[r2SCAN+U+rVV10] CsHgCrBr₆ [P312]: m_e* (DOS) = 12 m_0, N_c at 300 K = 9.9e+20 cm^-3, energy offset of the next same-spin conduction band = 0.01 eV, m_h* = 8.5 m_0, m_dh* = 13 m_0, effective density of states in the valence band at 300 K = 1.2e+21 cm^-3
[r²SCAN] Li₂In₂GeS₆ [Cc]: m_e* (DOS) = 0.46 m_0, N_c at 300 K = 7.7e+18 cm^-3, energy offset of the second conduction band from the first = 0.40 eV, m_h* = 1.5 m_0, m_dh* = 1.6 m_0, effective density of states in the valence band at 300 K = 5.1e+19 cm^-3
[r2SCAN+rVV10] RaSbO₂I [Cmcm]: m_e* (DOS) = 1.1 m_0, N_c at 300 K = 3e+19 cm^-3, energy offset of the second conduction band from the first = 0.88 eV, m_h* = 2.9 m_0, m_dh* = 4.7 m_0, effective density of states in the valence band at 300 K = 2.6e+20 cm^-3
[r²SCAN] NbTcO4 [I41md]: m_e* (DOS) = 8.9 m_0, N_c at 300 K = 6.7e+20 cm^-3, energy offset of the next same-spin conduction band = 0.00 eV, m_h* = 1.3 m_0, m_dh* = 4.7 m_0, effective density of states in the valence band at 300 K = 2.6e+20 cm^-3
[r²SCAN] GdTbAg₂S₄ [Cmm2]: m_e* (DOS) = 0.46 m_0, N_c at 300 K = 8e+18 cm^-3, energy offset of the next same-spin conduction band = 0.22 eV, m_h* = 0.74 m_0, m_dh* = 0.72 m_0, effective density of states in the valence band at 300 K = 1.5e+19 cm^-3
[r2SCAN+rVV10] Ba5Sb3F [I4/mcm]: m_e* (DOS) = 0.43 m_0, N_c at 300 K = 7.1e+18 cm^-3, energy offset of the second conduction band from the first = 0.22 eV, m_h* = 0.64 m_0, m_dh* = 1.2 m_0, effective density of states in the valence band at 300 K = 3.2e+19 cm^-3
[r2SCAN+rVV10] La3Cu3Bi4 [I-43d]: m_e* (DOS) = 0.45 m_0, N_c at 300 K = 7.5e+18 cm^-3, energy offset of the second conduction band from the first = 0.00 eV, m_h* = 0.97 m_0, m_dh* = 3.9 m_0, effective density of states in the valence band at 300 K = 2e+20 cm^-3
[r2SCAN+U] Mg₃₀NiFeO₃₂ [P4/mmm]: m_e* (DOS) = 7.0 m_0, N_c at 300 K = 4.7e+20 cm^-3, energy offset of the next same-spin conduction band = 0.03 eV, ΔE from CBM to opposite-spin CBM = 0.68 eV, m_dh* = 13 m_0, effective density of states in the valence band at 300 K = 1.2e+21 cm^-3